hybrid DFT (HSE06) predicts that wurtzite ZnO with 4.17% Li and 4.17% Ga on the cation sublattice (stress-free, one quasi-random Zn44Li2Ga2O48 cell, single domain) (remark: not checked against measurements) has an elastic constant C11 of 206 GPa, an elastic constant C12 of 114 GPa, an elastic constant C13 of 98 GPa, an elastic constant C33 of 209 GPa and an elastic constant C44 of 43 GPa.

DFT-PBEsol predicts that wurtzite GaN with Zn on 8.33% of the cation sites and Zr on 8.33% of the cation sites ((0001) film at 0% biaxial strain, one quasi-random Ga40Zn4Zr4N48 cell, single domain) (remark: not checked against measurements) has an elastic constant C11 of 309 GPa, an elastic constant C12 of 131 GPa, an elastic constant C13 of 103 GPa, an elastic constant C33 of 316 GPa and an elastic constant C44 of 79 GPa.

DFT-PBEsol predicts that wurtzite ZnO with 16.7% Na and 16.7% Al on the cation sublattice (stress-free, one quasi-random Zn32Na8Al8O48 cell, single domain) (remark: not checked against measurements; the gap is narrow, which makes responses unsure) has an elastic constant C11 of 166 GPa, an elastic constant C12 of 95 GPa, an elastic constant C13 of 83 GPa, an elastic constant C33 of 158 GPa and an elastic constant C44 of 35 GPa.

DFT (r2SCAN) predicts that wurtzite AlN with 16.7% Zn and 16.7% Hf on the cation sublattice ((0001) film at +2% biaxial strain, one quasi-random Al32Zn8Hf8N48 cell, single domain) (remark: not checked against measurements) has an elastic constant C11 of 297 GPa, an elastic constant C12 of 122 GPa, an elastic constant C13 of 116 GPa, an elastic constant C33 of 220 GPa and an elastic constant C44 of 105 GPa.

DFT-PBEsol predicts that wurtzite AlN with 8.33% Sr and 8.33% Ti on the cation sublattice (stress-free, one quasi-random Al40Sr4Ti4N48 cell, single domain) (remark: not checked against measurements) has an elastic constant C11 of 302 GPa, an elastic constant C12 of 132 GPa, an elastic constant C13 of 111 GPa, an elastic constant C33 of 277 GPa and an elastic constant C44 of 89 GPa.

DFT-PBEsol predicts that polar orthorhombic (Pca21) Hf0.5Zr0.5O2 with Lu on 6.25% of the cation sites and compensating vacancies on 1.56% of the O sites ((111) film at -2% biaxial strain, one quasi-random Hf15Zr15Lu2O63 cell, single domain, axis 1 the long one and 3 along the polarization as counted from fluorite) (remark: not checked against measurements) has an elastic constant C11 of 401 GPa, an elastic constant C22 of 389 GPa, an elastic constant C33 of 381 GPa, an elastic constant C23 of 138 GPa, an elastic constant C13 of 140 GPa and an elastic constant C12 of 176 GPa.

DFT (r2SCAN) gives wurtzite AlN with 8.33% Ca and 8.33% Zr on the cation sublattice (stress-free, one quasi-random Al40Ca4Zr4N48 cell, single domain) (remark: not checked against measurements) an elastic constant C11 of 326 GPa, an elastic constant C12 of 136 GPa, an elastic constant C13 of 115 GPa, an elastic constant C33 of 288 GPa and an elastic constant C44 of 100 GPa.

DFT (LDA) gives wurtzite Al0.67Sc0.33N with 4.17% Zn and 4.17% Hf on the cation sublattice (stress-free, one quasi-random Al28Sc16Hf2Zn2N48 cell, single domain) (remark: not checked against measurements) an elastic constant C11 of 298 GPa, an elastic constant C12 of 161 GPa, an elastic constant C13 of 144 GPa, an elastic constant C33 of 163 GPa and an elastic constant C44 of 98 GPa.

DFT (r2SCAN) predicts that yttrium-doped wurtzite Al0.83Sc0.17N (16.7% of cation sites) (stress-free, one quasi-random Al32Sc8Y8N48 cell, single domain) (remark: not checked against measurements) has an elastic constant C11 of 276 GPa, an elastic constant C12 of 141 GPa, an elastic constant C13 of 123 GPa, an elastic constant C33 of 225 GPa and an elastic constant C44 of 89 GPa.

DFT (r2SCAN) gives wurtzite AlN with B on 12.5% of the cation sites and Y on 12.5% of the cation sites (stress-free, one quasi-random Al36B6Y6N48 cell, single domain) (remark: not checked against measurements) an elastic constant C11 of 293 GPa, an elastic constant C12 of 125 GPa, an elastic constant C13 of 119 GPa, an elastic constant C33 of 279 GPa and an elastic constant C44 of 89 GPa.

r2SCAN+rVV10 gives polar orthorhombic (Pca21) HfO2 with Cd on 6.25% of the cation sites and compensating vacancies on 3.12% of the O sites (stress-free, one quasi-random Hf30Cd2O62 cell, single domain, axis 1 the long one and 3 along the polarization as counted from fluorite) (remark: not checked against measurements) an elastic constant C11 of 377 GPa, an elastic constant C22 of 375 GPa, an elastic constant C33 of 382 GPa, an elastic constant C23 of 130 GPa, an elastic constant C13 of 122 GPa and an elastic constant C12 of 149 GPa.

hybrid DFT (HSE06) predicts that polar orthorhombic (Pca21) Hf0.5Zr0.5O2 with Y on 12.5% of the cation sites and compensating vacancies on 3.12% of the O sites (stress-free, one quasi-random Hf14Zr14Y4O62 cell, single domain, axis 1 the long one and 3 along the polarization as counted from fluorite) (remark: not checked against measurements) has an elastic constant C11 of 315 GPa, an elastic constant C22 of 387 GPa, an elastic constant C33 of 390 GPa, an elastic constant C23 of 131 GPa, an elastic constant C13 of 100 GPa and an elastic constant C12 of 132 GPa.